Within SevenNet-l3i5 (machine-learned potential), orthorhombic Hf3SiO8 in Immm, #71 is found to have a bulk modulus K of 210 GPa. The (0001) surface of Cu3Sn in P63/mmc (8.5 Å film) was studied in WC (remark: doubtful: it includes the strain energy of another functional's geometry), where its surface formation energy equals 1.10 J/m2. Within SOGGA, KGeF3 in P21/m (remark: doubtful: it includes the strain energy of another functional's geometry) is found to have a ΔEf of -2.43 eV atom⁻¹. Co(Ni) in tetragonal YbNi2Si2 in I4/mmm, #139 (1 out of 10) was studied in DFT-r2SCAN (remark: doubtful: the average over energy may be far from the value at the Fermi level itself, and can even change the other way), where its density of states N(E) averaged over approximately EF ± 0.4 eV equals 2.372 states/eV per atom. Within PBEsol+U, rhombohedral CaNi2P2O8 in R-3, #148 is found to have a computed widest band gap in the vicinity of the Fermi level of 4.168 eV and a computed occupied-unoccupied gap of 4.168 eV. Within r2SCAN+D4, S(i) (q = 0) in orthorhombic CuHgSI in Pna2_1, #33 (pure-element reservoirs, 32-atom supercell) (remark: doubtful: it includes the strain energy of another functional's geometry) is found to have an energy of formation of 0.96 eV. orthorhombic NbW3S2Se6 in Imm2, #44 was studied in GFN1-xTB (tight binding), where its density of states N(E) averaged over approximately EF ± 0.4 eV equals 0.438 states/eV per atom. Se(O) in orthorhombic RbPO2H2 in Pnma, #62 (1 out of 16) was studied in r2SCANh (remark: doubtful: the cell isn't fully relaxed), where its computed widest band gap in the vicinity of the Fermi level equals 5.438 eV and its computed occupied-unoccupied gap equals 5.438 eV.